With r2SCAN+rVV10, we obtain for Sr3TaAs4 in Pnma a Ta 5d orbital occupancy per atom of 4.0, a centre of gravity of the occupied Ta 5d states with respect to the Fermi energy of -2.56 eV, an As 4s orbital occupancy per atom of 1.7, a centre of gravity of the occupied As 4s states with respect to the Fermi energy of -10.45 eV, an As 4p orbital occupancy per atom of 4.2 and a centre of gravity of the occupied As 4p states with respect to the Fermi energy of -2.40 eV. With r²SCAN, we obtain for rhombohedral intermetallic MnCo2NiGa4 in #166 a Ga 4s orbital occupancy per atom of 1.1, a centre of gravity of the occupied Ga 4s states with respect to the Fermi energy of -7.87 eV, a Ga 4p orbital occupancy per atom of 2.4 and a centre of gravity of the occupied Ga 4p states with respect to the Fermi energy of -4.66 eV. Calculations on orthorhombic EuGa2Te4 (europium gallium telluride) in #66 with r2SCAN+rVV10 yield a Eu 5d orbital occupancy per atom of 1.3, a Eu 4f orbital occupancy per atom of 6.9, a centre of gravity of the occupied Eu 4f states with respect to the Fermi energy of -0.11 eV, a Ga 4s orbital occupancy per atom of 1.2, a centre of gravity of the occupied Ga 4s states with respect to the Fermi energy of -7.45 eV and a Ga 4p orbital occupancy per atom of 1.8. With r2SCAN+U+rVV10, we obtain for monoclinic CoH2Br2 in #12 a Co 3d orbital occupancy per atom of 7.3, an occupied Co 3d band center relative to the valence band maximum of -3.39 eV, a H 1s orbital occupancy per atom of 1.0, an occupied H 1s band center relative to the valence band maximum of -3.93 eV, a Br 4p orbital occupancy per atom of 5.5 and an occupied Br 4p band center relative to the valence band maximum of -2.03 eV. With r2SCAN+rVV10, we obtain for orthorhombic Rb2MnVS4 (rubidium manganese vanadium sulfide) in #70 a Rb 4p orbital occupancy per atom of 6.0, an occupied Rb 4p band center relative to the valence band maximum of -11.39 eV, a Mn 3d orbital occupancy per atom of 5.4, an occupied Mn 3d band center relative to the valence band maximum of -2.88 eV, a V 3d orbital occupancy per atom of 3.8 and an occupied V 3d band center relative to the valence band maximum of -2.91 eV. With r²SCAN, we obtain for monoclinic BaN2 (barium diazenide) in #15 a Ba 5p orbital occupancy per atom of 5.9, a centre of gravity of the occupied Ba 5p states with respect to the Fermi energy of -13.71 eV, a N 2p orbital occupancy per atom of 3.6 and a centre of gravity of the occupied N 2p states with respect to the Fermi energy of -5.69 eV. With r²SCAN, we obtain for triclinic Ag5Te4 (silver telluride) in #2 an Ag 4d orbital occupancy per atom of 9.9, a centre of gravity of the occupied Ag 4d states with respect to the Fermi energy of -4.50 eV, a Te 5s orbital occupancy per atom of 1.9, a centre of gravity of the occupied Te 5s states with respect to the Fermi energy of -11.45 eV, a Te 5p orbital occupancy per atom of 4.5 and a centre of gravity of the occupied Te 5p states with respect to the Fermi energy of -3.03 eV. With r²SCAN, we obtain for orthorhombic intermetallic BaRhZn3 in #74 a Ba 5p orbital occupancy per atom of 6.0, a centre of gravity of the occupied Ba 5p states with respect to the Fermi energy of -14.13 eV, a Rh 4d orbital occupancy per atom of 8.9, a centre of gravity of the occupied Rh 4d states with respect to the Fermi energy of -2.41 eV, a Zn 3d orbital occupancy per atom of 10 and a centre of gravity of the occupied Zn 3d states with respect to the Fermi energy of -7.20 eV.